1. orthorhombic intermetallic NbRuCoAg [Pmmm]: MACE-MPA-0 (machine-learned potential) (remark: doubtful: it relaxed to a cell whose proportions differ from the given one's by over 8%) min. optical phonon freq. at Γ (imag. as negative) 101.3 1/cm
2. rhombohedral scandium zinc aluminum oxide ScZnAlO4 [R3m], +2% biaxial strain parallel to (0001), zero out-of-plane strain: rigid-ion Morse (force field) min. optical phonon freq. at Γ (imag. as negative) 131.9 1/cm
3. orthorhombic TiSi2O6 [C222]: MACE-MPA-0 (machine-learned potential) min. optical phonon freq. at Γ (imag. as negative) -53.32 1/cm
4. Ta2O5 [Pbam]: GGA-PBEsol min. optical phonon freq. at Γ (imag. as negative) 51.98 1/cm, average electronic part of the relative permittivity 3.994, zero-frequency electronic refractive index (directional average) 1.999 [measured: Ta2O5 (phase not stated): electronic permittivity 4.84 (from refractive index squared), refractive index 2.24 (single crystal, at 514.5 nm)]
5. cubic intermetallic PtIn2 [Fm-3m], under an applied pressure of 2 GPa: GGA-PBEsol min. optical phonon freq. at Γ (imag. as negative) 144.1 1/cm
6. hexagonal mercury beryllium sulfide HgBe2S3 [P63mc]: RPBE (remark: doubtful) min. optical phonon freq. at Γ (imag. as negative) 24.10 1/cm
7. Cd2SeTe [P3m1], +0.75% biaxial strain in the (0001) plane: bond-order (force field) min. optical phonon freq. at Γ (imag. as negative) 56.23 1/cm
8. RuAl2 [I4/mmm]: GGA-PBEsol min. optical phonon freq. at Γ (imag. as negative) 252.6 1/cm
9. CdI2-type SnSe2, uniaxial ε_[1-100] = +1.5%, ε_⊥ = 0: MACE-MPA-0+D3(BJ) (machine-learned potential) min. optical phonon freq. at Γ (imag. as negative) 115.2 1/cm
10. orthorhombic cobalt platinum oxide Co2PtO4 [Imma]: PET-OMat-S (machine-learned potential) (remark: not the ground state) min. optical phonon freq. at Γ (imag. as negative) 131.5 1/cm
11. hexagonal calcium iodide CaI2 [P63mc], constrained to the CdI2 lattice: PBE+D3(BJ) min. optical phonon freq. at Γ (imag. as negative) 25.86 1/cm, average electronic part of the relative permittivity 4.326, zero-frequency electronic refractive index (directional average) 2.080, Δn (n_e − n_o) -0.017 [measured: unstrained CaI2 (P-3m1): refractive index 1.8 (at 410 nm)]
12. tetragonal barium magnesium vanadium oxide BaMgVO4 [I4mm]: CHGNet 0.3.0 (machine-learned potential) min. optical phonon freq. at Γ (imag. as negative) 61.38 1/cm